[r²SCAN] Rh3In (space group I4/mmm): average Bader volume of Rh = 15.6 Å³, average Bader volume of In = 13.5 Å³
[r²SCAN] Ba2B12H12 (space group Fm-3): average Bader volume of Ba = 28.7 Å³, average Bader volume of B = 6.6 Å³, average Bader volume of H = 12.2 Å³
[r²SCAN] Rb3AmO4 (space group P2/c): average Bader volume of Rb = 25.7 Å³, average Bader volume of Am = 15.5 Å³, average Bader volume of O = 16.4 Å³
[r²SCAN] Ce2SnS5 (space group Pbam): average Bader volume of Ce = 19.4 Å³, average Bader volume of Sn = 15.1 Å³, average Bader volume of S = 24.8 Å³
[r²SCAN] Ca2Au4ZnGa3 (space group P-4m2): average Bader volume of Ca = 14.5 Å³, average Bader volume of Au = 26.9 Å³, average Bader volume of Zn = 15.5 Å³, average Bader volume of Ga = 16.7 Å³
[r2SCAN+rVV10] CoSc6Br10 (space group P-1): average Bader volume of Co = 27.1 Å³, average Bader volume of Sc = 11.5 Å³, average Bader volume of Br = 34.6 Å³
[r2SCAN+rVV10] C4H18Cl6Hg3N2O2S2 (space group P-1): average Bader volume of N = 12.3 Å³, average Bader volume of H = 3.9 Å³, average Bader volume of Hg = 21.7 Å³, average Bader volume of C = 8.4 Å³, average Bader volume of O = 19.2 Å³, average Bader volume of S = 23.0 Å³
[r²SCAN] ScMn2Pd9 (space group P4/mmm): average Bader volume of Sc = 9.8 Å³, average Bader volume of Mn = 10.9 Å³, average Bader volume of Pd = 16.7 Å³
[r²SCAN] La3Rh3Te4 (space group I-43d): average Bader volume of La = 21.6 Å³, average Bader volume of Rh = 20.8 Å³, average Bader volume of Te = 30.1 Å³
[r²SCAN] Sr2PdAu4Sn3 (space group P-4m2): average Bader volume of Sr = 19.9 Å³, average Bader volume of Pd = 22.0 Å³, average Bader volume of Au = 27.1 Å³, average Bader volume of Sn = 23.4 Å³
[r2SCAN+U] Cs2UBr2Cl4 (space group I4/mmm): average Bader volume of Cs = 40.3 Å³, average Bader volume of U = 19.0 Å³, average Bader volume of Br = 41.1 Å³, average Bader volume of Cl = 35.5 Å³
[r²SCAN] Hf4Co2In5 (space group P2/m): average Bader volume of Hf = 15.7 Å³, average Bader volume of Co = 16.7 Å³, average Bader volume of In = 24.4 Å³